{"formula": "InGaZnO4 (R3m) with Hf on 11.1% of the Ga sites (1.4×10²¹ cm⁻³)", "case": "crystal with Ga and Zn in separate layers, periodic array of neutral dopants, at the undoped r2SCAN lattice, no spin-orbit coupling", "xc": "HSE06 on r2SCAN geometries", "remark": "this method missed its lab check", "calculated change in the band gap on doping (between the host-like band edges) [eV]": -0.041}
{"formula": "bulk InP (F-43m) in which 3.7% of the indium sites are occupied by beryllium (impurity density 7.3×10²⁰ cm⁻³)", "case": "periodic impurity array (q = 0), undoped r2SCAN+rVV10 latt. params., w/o SOC", "xc": "DFT-r2SCAN", "remark": "the same calculation in HSE06 missed its lab check", "calculated change in the band gap on doping (between the host-like band edges) [eV]": 0.020}
{"formula": "R3m InGaZnO4 with 11.1% of the In atoms replaced by Nb (1.4×10²¹ cm⁻³)", "case": "Ga and Zn ordered into separate layers, periodic C_1h impurity centers in the neutral charge state, lattice vectors from r2SCAN before doping, SOC off", "xc": "TASK on r2SCAN geometries", "remark": "the same calculation in HSE06 missed its lab check; another form is close in energy, and other methods may prefer it; dopant states pin the Fermi level, so the carrier count is an estimate", "calculated change in the band gap on doping (between the host-like band edges) [eV]": -0.015}
{"formula": "β-Ga2O3 (C2/m) with Nb on 8.33% of the Ga sites (3.2×10²¹ cm⁻³)", "case": "periodic array of neutral dopants, site beside 6 O, at the undoped r2SCAN lattice, site symmetry m, no spin-orbit coupling", "xc": "DFT-r2SCAN", "remark": "the same calculation in HSE06 missed its lab check; dopant states pin the Fermi level, so the carrier count is an estimate", "calculated change in the band gap on doping (between the host-like band edges) [eV]": 0.250}
{"formula": "β-Ga2O3 (C2/m) with Se on 2.78% of the O sites (1.6×10²¹ cm⁻³)", "case": "periodic array of neutral dopants, site beside 3 Ga (1 of them tetrahedral), at the undoped r2SCAN lattice, no spin-orbit coupling", "xc": "HSE06 on r2SCAN geometries", "remark": "this method missed its lab check; other states lie between the host-like edges", "calculated change in the band gap on doping (between the host-like band edges) [eV]": 0.244}
{"formula": "InGaZnO4 (R3m) with [Hf_Ga] = 7.7×10²⁰ cm⁻³ (6.25% of all Ga sites)", "case": "crystalline, separate Ga and Zn layers, periodic dopants (q = 0), undoped r2SCAN cell, w/o SOC", "xc": "LAK on r2SCAN geometries", "remark": "the same calculation in HSE06 missed its lab check", "calculated change in the band gap on doping (between the host-like band edges) [eV]": 0.054}
{"formula": "bulk SiGe (F-43m) in which 3.12% of the germanium sites are occupied by antimony (impurity density 7.3×10²⁰ cm⁻³)", "case": "ordered alloy, neutral dopants in a periodic supercell, undoped r2SCAN lattice parameters, without SOC", "xc": "DFT-r2SCAN", "remark": "the same calculation in HSE06 missed its lab check", "calculated change in the band gap on doping (between the host-like band edges) [eV]": -0.013}